First-principles data

Within DFT-r2SCAN, Be8CoIrAl2 [P-4m2, No. 115] (+0.5% uniaxial deformation along [100]) (remark: doubtful) is found to have an electron effective mass m* of 0.37 m_0. Within WC, Tl2MnSiS4 [I-42m] (on the lattice of Tl2MnSiSe4) is found to have a net magnetic moment μ of 0.00 Bohr magnetons per atom. Within WC, PdFeCl4 [I-4, No. 82] (magnetic moments in a 90° spiral) is found to have a net magnetic moment μ of 0.00 Bohr magnetons per atom. KNaLiNiO2 [I-4m2, No. 119] was studied in DFT-PBEsol, where its E_form equals -1.12 eV atom⁻¹.